MnPd3O6 in Cmmm, orthorhombic; r2SCAN+U; magnetic moment: 0.00 μ_B/atom
LiCoN in Pnma, orthorhombic; r2SCAN meta-GGA; magnetic moment: 0.00 μ_B/atom